First-principles data

Formula; Space group; Case; Theory; Workfunction [eV]
PdNiSi2; Pmc21; (010) surface, 5.8 Å film; PBEsol; 4.35
Ag; -; (111) film, about 12 Å thick, with Au for the outermost Ag; PW91; 4.99